{"compound": "Cu3Ta14S24", "space_group": "P1", "method": "r2SCAN", "DOS at E_F with SOC [per eV per atom]": 0.24, "E_coh with spin-orbit coupling [eV per atom]": 5.73}